DFT results

ωB97X-D3(BJ) run on reactant complex of the gas-phase ligand exchange Cu(hfac)(cod) + AlH3 → CuH(cod) + AlH2(hfac), singlet; cod: 1,5-cyclooctadiene, hfac: hexafluoroacetylacetonate finished: ΔS with respect to the free reactants at 298 K and 1 bar = -155.7 J/(mol K), additional inter-reactant Cu–Al bond distance = 2.79 angstrom, bond order (Mayer) of the additional Cu···Al bonding interaction between the reactants = 0.25, additional inter-reactant C–Al bond distance = 2.17 angstrom, bond order (Mayer) of the additional C···Al bonding interaction between the reactants = 0.51, Hirshfeld charge of the first reactant fragment = 0.25 e
DFT-r2SCAN run on ZrSi2 (zirconium disilicide) [Cmcm], Re_i diffusion, lattice parameters ordered b > a > c finished: q_Bader(Re) at the transition state = -1.10 e, m_Re at the TS = 0 Bohr magnetons, saddle-point relaxation volume = 17.9 Å³, shortest Re–Si separation in the transition-state geometry = 2.33 angstrom, shortest Re–Zr separation in the transition-state geometry = 2.80 angstrom
LAK on r2SCAN geometries run on amorphous mixed oxide of indium, gallium and zinc in the atomic proportions 3:2:1, O atom (bonded to 3 In and 1 Ga; 3.72 Å from the defect) at interstitial H (charge -1; as H on metal; nearest metals In at 1.8 Å, In at 2.2 Å, Zn at 2.8 Å, In at 3.2 Å and Ga at 3.4 Å) (remark: such values missed their lab check; a learned potential made the glass; usually not the lowest form at this charge) finished: C_Q(¹⁷O) = 3.02 MHz
DFT-HSE06 run on vacant O site near the interface of the HfO2/SiO2 stack on the (001) face of Si, a-HfO2, 0.1 Å from interface 3 = 2nd SiO2/HfO2 interface, 2×Hf, 1×Si bonded (remark: one site in one model; this method missed its lab check) finished: 29Si isotropic hyperfine interaction at the main spin-bearing atom, charge state +1 = -1203.1 MHz
PBEsol on HSE06 geometries run on rutile germania [P42/mnm], germanium-site rhodium, charge 0, spin 1/2, about D2h symmetry, nucleus: O with 3 Ge at 1.87 to 1.92 Å, 3.46 Å from the atom with the most spin, mean of 4 alike finished: Fermi contact hyperfine coupling a_iso of ¹⁷O = 0.96 MHz, uniaxial hyperfine constant b of the oxygen-17 nucleus (A∥ = a + 2b) = 0.40 MHz, ¹⁷O NQCC = 7.71 MHz, spin density integrated over the atom's Voronoi cell = 0.003 electrons
ωB97X-D3(BJ) run on gaseous Te(OH)(OtBu)⁺, doublet, cation of: (tert-butoxo)(hydroxo)tellurium finished: minimum center–ligand bond length r(Te–O) = 1.865 angstrom, longest center-to-ligand Te–O distance = 1.878 angstrom, ∠O–Te–O = 94 degrees
DFT-HSE06 run on ordered Hf0.5Zr0.5O2 [Pc], hafnium-site strontium next to hafnium-site tungsten, polar orthorhombic phase, Hf and Zr in alternate (001) planes, charge +1, spin 1/2, about C1 symmetry, nucleus: O with 1 Hf at 2.08 Å, 1 O at 2.08 Å, 1 Zr at 2.10 Å and 1 Sr at 2.32 Å, with the most spin (remark: this charge is never the stable one) finished: ¹⁷O principal hyperfine coupling constant (smallest in magnitude) = 40.7 MHz, principal component of A(¹⁷O) with the second-largest magnitude = 41.7 MHz, principal component of A(¹⁷O) with the largest absolute value = -249 MHz, core-polarization contribution to the ¹⁷O isotropic hyperfine coupling constant = 83.0 MHz
HSE06 ΔSCF run on monoclinic HfO2(001)/amorphous SiO2 stack, O atom (bonded to 2 Hf at 1.89 to 2.01 Å with an angle of 116°; 2.7 Å from the defect's centre; 0.3 Å into the monoclinic HfO2 from the interface) at interstitial H (charge -1; 0.4 Å into the monoclinic HfO2 from the interface) in a stack (remark: atoms' shifts narrowly missed their lab check; one small model of the interface) finished: O 1s BE shift vs. the same atom without the defect = -0.50 eV
optB86b-vdW on r2SCAN geometries run on Ti3SiC2 (titanium silicon carbide) [P63/mmc], titanium-site tin, most stable of the symmetry-inequivalent sites (remark: not checked against measurements) finished: heat of solution of tin (references: bulk Sn and bulk Ti) = 4.89 eV
r2SCAN ΔSCF on r2SCAN+rVV10 geometries run on clean α-Al2O3(1-102) slab, O atom (bonded to H and C, and to Al of the surface; donating 2 H bonds to O) of intact adsorbed acetylacetone (enol), θ = 0.82 nm⁻² (remark: not checked against measurements; at best metastable, as a reacted form is lower) finished: O 1s core-level shift (CLS) vs. O bonded to H and C in gas-phase Hacac = 1.27 eV, initial-state part of the O 1s shift (relative to O bonded to H and C in gaseous Hacac) = 2.28 eV, final-state (screening) part of the O 1s shift (relative to O bonded to H and C in gaseous Hacac) = -1.01 eV
rev-vdW-DF2 run on one sulfur atom incorporated on the cobalt sublattice of CoSi2 at 1.9 Å below the Co/Si-terminated (110) face (remark: metastable, as the impurity lies over 1 eV lower away from the site) finished: height of S relative to the top atomic plane of the clean surface = -1.75 angstrom, off-center displacement of S = 0.18 angstrom, S–Si nearest-neighbour distance = 2.49 angstrom, net Bader charge of S = -1.25 e, largest host-lattice atomic displacement u_max = 0.38 angstrom
LAK on r2SCAN geometries run on amorphous mixed oxide of indium, gallium and zinc in the atomic proportions 2:3:1, In atom (bonded to 6 O at 2.10 to 2.25 Å), defect-free, melt-quenched sample 3 (remark: such values missed their lab check, which had only other elements; a learned potential made the glass) finished: C_Q (e²qQ/h) of ¹¹⁵In = -143 MHz
DFT-r2SCAN run on GaP (gallium phosphide) [F-43m], pure shear stress on the (111) plane in the [-1-12] direction finished: relative volume change at 1.4% shear strain = 0.0 %, relative volume change at 3.5% shear strain = 0.0 %, relative volume change at 7% shear strain = 0.0 %, relative volume change at 10.5% shear strain = -0.1 %, relative volume change at 14% shear strain = -0.2 %, relative volume change at 17.5% shear strain = -0.2 %
RPBE on r2SCAN geometries run on TaB2 (tantalum diboride) [P6/mmm], tantalum-site sodium (remark: not checked against measurements) finished: heat of solution of sodium (references: bulk Na and bulk Ta) = 1.15 eV
harmonic transition-state theory on rev-vdW-DF2 run on reaction ScCp3* → Sc(cyclo[CCHCHCHCH])Cp2* + H* on Al/Sc-terminated Al3Sc(111) precovered with 2.5 CH3CH(CH2)CH3 per nm², cell cross-section 2.03 nm^2 (remark: this method missed its lab check on clean surfaces' barriers; may be too fast, as any rise to the separated fragments isn't counted) finished: 200 °C forward rate constant, log10(k/s⁻¹) = 8.6, 300 °C forward rate constant, log10(k/s⁻¹) = 9.2, 400 °C forward rate constant, log10(k/s⁻¹) = 9.7
HSE06 on r2SCAN geometries run on a-In-Zn-O (cation ratio In:Zn = 2:1), H atom (of a hydroxyl; nearest O at 0.969 and 2.12 Å; its O has Zn at 1.98 Å (which has 4 O), In at 2.23 Å (6 O), In at 2.27 Å (6 O)) at an O vacancy holding two H (charge +2; as one H on metal and a hydroxyl; the missing O was bonded to 3 In and 1 Zn; nearest metals In at 2.1 Å, In at 2.1 Å, In at 2.6 Å, Zn at 2.9 Å and In at 3.2 Å) (remark: such values missed their lab check, which had only other elements; a learned potential made the glass) finished: ²H C_Q = 0.292 MHz, quadrupolar asymmetry parameter η_Q = 0.04
RPBE on r2SCAN geometries run on Ti5Si3 (pentatitanium trisilicide) [P63/mcm], indium interstitial defect (remark: not checked against measurements; it pushes an atom of Si off its site) finished: solution energy of In relative to bulk In = 1.87 eV
rev-vdW-DF2 with HSE06 band edges run on orthorhombic molybdenum(VI) oxide, oxygen-site bromine, Wyckoff 4c, CN = 1 (Mo), d_avg = 1.67 Å, μ_i = μ_i(elemental phase) (remark: a lower state may be missing; not converged with the cell's size; not checked against measurements) finished: formation energy with the Fermi level at midgap = 1.99 eV, lowest-formation-energy charge state at midgap = 1 e
r2SCAN on HSE06 geometries run on β-gallium(III) oxide, gallium-site vanadium, charge +1, spin 1/2, on the Ga site with 6 O at a mean 2.00 Å, about Cs symmetry, nucleus: V with 6 O at 1.87 to 2.07 Å, part of the defect and with the most spin (remark: transition-metal guests' couplings missed their lab check; the orbital term is left out, and may be large) finished: A_iso(⁵¹V) = -85.3 MHz, axial anisotropy (A_∥ − A_iso)/2 of the ⁵¹V hyperfine tensor = -99.9 MHz
optB88-vdW//rev-vdW-DF2 run on O2 adsorbed on Ru(0001) precovered with 3.1 Me-amd per nm², 1.59 nm² cell, Me-amd: N,N'-dimethylacetamidinate (remark: the same calculation in rev-vdW-DF2 missed its lab check on clean surfaces) finished: adsorbate binding energy (negative = attractive) = -2.64 eV
DFT-HSE06 run on O interstitial near the SiO2–Si(110) interface, 3.2 Å into the amorphous SiO2 from interface 1, bonded to 2 Si at charge 0, bonded to 1 H + 1 Si at charge -2 (remark: one site in one model; its rebonding leaves an atom further out short of a bond) finished: net spin moment, q = -1 = 1 Bohr magnetons, minimum bond length at the O atom (O–H bond), charge state -1 = 1.358 angstrom, IAO charge of the O atom, charge state -1 = -0.96 e, highest Hirshfeld atomic spin density, on Si, q = -1 = 0.52 Bohr magnetons
r2SCAN+rVV10//rev-vdW-DF2 run on gaseous ZnC7H16O in the saturated vapor over solid Zn4(OCH2tBu)4(Et)4, molecular crystal, space group P42/n, Z = 2 in the primitive cell (remark: the same calculation in rev-vdW-DF2 missed its lab check on differences between like compounds; melting and decomposition are ignored; a very soft mode may overstate the entropy and pressure) finished: mole fraction at the temperature giving a vapor pressure of 1 Torr = 0.33
DFT-r2SCAN run on C (carbon) [Fd-3m], substitutional oxygen impurity, total magnetization (μB): 1 for q = +1, 0 for q = 0 (remark: the spin is unsure; may be a broken-symmetry spin state; such values missed their lab check) finished: lattice relaxation energy in charge state +1, starting from the relaxed structure of charge state 0 = 0.54 eV, Huang–Rhys factor in charge state +1, starting from the geometry of charge state 0 = 7.4, 1D effective phonon energy ħΩ, charge +1, +1/0 CCD = 73 meV, lattice relaxation energy in charge state 0, starting from the relaxed structure of charge state +1 = 0.87 eV, Huang–Rhys factor in charge state 0, starting from the geometry of charge state +1 = 11, 1D effective phonon energy ħΩ, charge 0, +1/0 CCD = 78 meV
vdW-DF2 run on W(NtBu)2(NMe2)2 adsorbed on bare Ta(110), non-dissociative adsorption, θ = 0.81 nm⁻² (remark: at best metastable, as a reacted form is lower in r2SCAN+rVV10) finished: shortest interfacial W-Ta bond, adsorbate W to substrate Ta = 2.78 angstrom
HSE06 on r2SCAN+rVV10 geometries run on polar orthorhombic ZrO2 (space group Pca2₁), biaxial strain +3% in the (011) film plane, domain-wall-free polarization switching through the t-phase (remark: the tetragonal structure is distorted) finished: calculated bandgap (at the transition state) = 5.71 eV
RPBE//rev-vdW-DF2 run on bond-breaking step N2H4* → NH2NH* + hydrogen adatom on rhodium (211) with a preadsorbed CH2CHCH2 density of 2.8 nm⁻², cell cross-section 1.07 nm^2 finished: forward activation barrier from the adsorbed reactant = 0.78 eV, transition-state energy relative to that on the clean surface, both referenced to the gas phase = 0.71 eV
HISS run on monoclinic hafnia [P21/c], hafnium vacancy defect next to a hydrogen interstitial defect, M_tot = 0 μ_B at q = -1, M_tot = 1 μ_B at q = -2, metastable state at q = -2 (remark: a lower electronic state was found; one charge is never the lowest (negative U); one vibration describes it poorly; from an extrapolated curve; such values missed their lab check) finished: Huang–Rhys factor in charge state -2, starting from the geometry of charge state -1 = 140
r2SCAN on r2SCAN+rVV10 geometries run on Si0.5Ge0.5(100)-(2×1), with one H on each dimer atom, S atom (in F3S; bonded to 3 F, and to Ge of the surface) of reacted SF4 (split into F3S (on Ge) and F (on Si)), coverage 0.82 per nm² (remark: one random arrangement of the alloy; other products may be lower) finished: ground-state QTAIM charge of S = 1.47 e
rev-vdW-DF2 run on the reaction SiH4* + F* → SiH3* + HF* on Si-terminated Mo5Si3(110) (remark: this method missed its lab check; only an estimate, as no saddle converged) finished: ΔE‡ from the separately adsorbed reactants = 1.38 eV
RPBE//rev-vdW-DF2 run on reaction PtF6(g) + 3 chd(g) → Pt(s) + 3 C6H6(g) + 6 HF(g), chd: 1,3-cyclohexadiene (remark: this method missed its lab check, putting depositions too far uphill) finished: reaction energy (electronic) = -9.36 eV, Gibbs reaction energy at 200 °C, all gases at 1 bar each = -12.70 eV, Gibbs reaction energy at 300 °C, all gases at 1 bar each = -13.35 eV, Gibbs reaction energy at 400 °C, all gases at 1 bar each = -14.00 eV
HSE06 on r2SCAN geometries run on CdTe (cadmium telluride) [F-43m], Cu_i at the core of the undissociated screw dislocation, Burgers vector 1/2⟨110⟩, line along ⟨110⟩, core structure: shuffle set, in the middle of a six-membered ring, one defect per 18.5 Å of line (remark: the same calculation in r2SCAN missed its lab check in Si; the core shifts or is rebuilt, so it depends on the defects' spacing) finished: binding energy to the dislocation (positive = attractive) at a Fermi level 0.12 eV above the VBM = 0.73 eV, binding energy to the dislocation (positive = attractive) at a Fermi level 1.41 eV above the VBM = 0.73 eV
r2SCAN-D4/SMD//B3LYP-D4 with no outer waters run on the aqueous half-reaction [TiF2(OH)3(H2O)]⁻ + H⁺ + e⁻ ⇌ [TiF2(OH)2(H2O)2]⁻ (remark: the same calculation in ωB97M-V/SMD missed its lab check; the method's mean absolute error on like measurements is 0.26 V) finished: standard reduction potential vs. SHE = -1.05 V